First-principles data

crystal	case	functional	remark	C_Q (e²qQ/h) of ¹⁷O [MHz]
amorphous In-Ga oxide (In:Ga = 1:1)	O atom (bonded to 1 In and 2 Ga at 1.82 to 2.44 Å), defect-free, quenched sample 4	HSE06 on r2SCAN geometries	such values missed their lab check; a learned potential made the glass	5.29